First-principles data

Q: What does N12 give for a neutral zinc vacancy in ZnHgCd2S4 (P1) (32-atom supercell, elemental reference states) (remark: doubtful: it includes the strain energy of another functional's geometry)?
A: The E_form is 4.13 eV.

Q: What does HSE06 give for neutral arsenic on the zinc site in HfZnLaAs3 (P21/m) (24-atom supercell, elemental reference states) (remark: doubtful: it includes the strain energy of another functional's geometry)?
A: The E_form is 2.27 eV.

Task: estimate the PBEsol result for a neutral aluminum vacancy in AuCu3-type Al3U (32-site supercell, μ_U at the U-rich limit).
Answer: E_form 2.31 eV

Q: What does MACE-MPA-0+D3(BJ) (machine-learned potential) give for a neutral As vacancy (8-fold site) in Ca2CdAs2 (Cmc21) (30-atom cell, from the pure elements)?
A: The E_form is 2.91 eV.

Task: estimate the HSE06+D3(BJ) result for neutral iodine on the sulfur site (site 1 of 2) in ZrS2I2 (C2/m) (30-atom supercell, elemental reference states) (remark: doubtful: it includes the strain energy of another functional's geometry).
Answer: E_form 0.76 eV

Task: estimate the PBEsol result for a neutral iron vacancy in Pd6FeY (P4/mmm) (32-atom supercell, elemental reference states).
Answer: E_form 1.67 eV

Task: estimate the HSE06 result for neutral silver on the hafnium site (next to 9 Ag and 1 Pd) in Ag3PdHf2 (P4mm) (24-atom supercell, elemental reference states) (remark: doubtful: it includes the strain energy of another functional's geometry).
Answer: E_form 0.45 eV

Q: What does PBEsol give for a neutral lithium vacancy in LiRbSe (P4/nmm) (24-atom supercell, elemental reference states)?
A: The E_form is 2.94 eV.

Task: estimate the optB86b-vdW result for a neutral Nb vacancy in TaNbAs2 (Imm2) (under -2.4% of biaxial strain in the (001) plane ({001} on the underlying tetragonal axes), 36-atom cell, from the pure elements) (remark: doubtful: it includes the strain energy of another functional's geometry).
Answer: E_form 3.16 eV

Q: What does PBEsol give for a neutral strontium vacancy in PdSrP (P-6m2) (24-atom supercell, elemental reference states) (remark: doubtful)?
A: The E_form is 4.14 eV.

Task: estimate the r²SCAN+SOC result for a neutral sulfur vacancy (site 5 of 7) in Zn7MgS7Te (P1) (32-atom supercell, elemental reference states) (remark: doubtful: it includes the strain energy of another functional's geometry).
Answer: E_form 3.79 eV

Q: What does r²SCAN+D3(BJ) give for a neutral germanium vacancy in HfSnGe2O7 (C2) (33-atom supercell, elemental reference states)?
A: The E_form is 2.70 eV.